DFT results

At the HSE06-D3(BJ)//r2SCAN+rVV10 level, tris(dimethylamino)(methyl)silane adsorbed on methylated amorphous SiO2 (a model of SiOCH), with 2.8 Si-CH3 and 1.4 OH per nm² (1.45 nm² cell) (remark: not checked against measurements; one patch of a glass that a learned potential made; the slab may have a lower form) shows an adsorption energy for molecular (undissociated) adsorption, negative if favourable of -0.95 eV.